{"compound": "Sc2Mn2Ni15", "space_group": "R-3m", "method": "r2SCAN meta-GGA", "ΔHf [eV/atom]": -0.20}
{"compound": "PuCeO5", "space_group": "C2/c", "method": "r2SCAN+U", "mean net atomic charge of Ce from Bader analysis [e]": 2.47, "mean net atomic charge of Pu from Bader analysis [e]": 2.75, "mean net atomic charge of O from Bader analysis [e]": -1.04}
{"compound": "K(HF)(H2PO4)", "space_group": "P21/c", "method": "r2SCAN meta-GGA", "ΔE_hull [meV/atom]": 0.0, "cohesive energy (E_coh) [eV/atom]": 4.27, "ρ [g/cm3]": 2.20}
{"compound": "Al5CoMg", "space_group": "P4/mmm", "method": "r2SCAN meta-GGA", "mean atoms-in-molecules (AIM) basin volume for Mg [Å³]": 5.6, "mean atoms-in-molecules (AIM) basin volume for Co [Å³]": 31.0, "mean atoms-in-molecules (AIM) basin volume for Al [Å³]": 14.9}
{"compound": "Ba2Pd4GaSn", "space_group": "P-3m1", "method": "r2SCAN meta-GGA", "remark": "metallic, and in good metals electrons carry most of the heat", "bulk/shear modulus ratio": 2.83, "speed of longitudinal sound waves [km/s]": 3.43, "transverse wave speed cT [km/s]": 1.68, "average sound velocity [km/s]": 1.89, "TD [K]": 192, "κph,min [W/(m K)]": 0.44}
{"compound": "ZnPtPd", "space_group": "Cm", "method": "r2SCAN meta-GGA", "real part of the dielectric function at 633 nm": -9.4, "imaginary part of the dielectric constant at a wavelength of 633 nm": 18}
{"compound": "Al2Ir2CoHf2Mg", "space_group": "P-4m2", "method": "r2SCAN meta-GGA", "ΔHf [eV/atom]": -0.76}
{"compound": "FeMn23O32", "space_group": "P-1", "method": "r2SCAN+U", "effective hole mass along a direction 23° from the a axis [m_e]": 1.8, "effective mass of holes in a direction inclined at 4° to [111] [m_e]": 4.6, "effective mass of holes in a direction inclined at 3° to [01−1] [m_e]": 40}
{"compound": "Ta3NbFe8", "space_group": "R3m", "method": "r2SCAN meta-GGA", "ΔHf [eV/atom]": -0.07}
{"compound": "Ir2Mg4Sr", "space_group": "P42/mnm", "method": "r2SCAN meta-GGA", "Ir 5d orbital occupancy per atom": 8.9, "occupied Ir 5d band center relative to the Fermi level [eV]": -1.82}
{"compound": "ZnPtSrGe2", "space_group": "I-4m2", "method": "r2SCAN meta-GGA", "ΔHf [eV/atom]": -0.63}
{"compound": "PdRhNi6", "space_group": "P4/mmm", "method": "r2SCAN meta-GGA", "saturation magnetisation μ_0M_s [T]": 0.77, "spin polarization at the Fermi level [%]": -75}